Computed values

We ran r2SCAN+rVV10 on dicobalt hexacarbonyl tert-butylacetylene adsorbed on bare Cu2O(111) (0.81 intact molecules per nm²) (remark: partly dissociated, with a bond stretched by over 18%; the surface is metastable, as it has a lower form; a bond of the surface opens) and found that its largest change in d(C–O) from the free to the adsorbed molecule is 0.086 Å.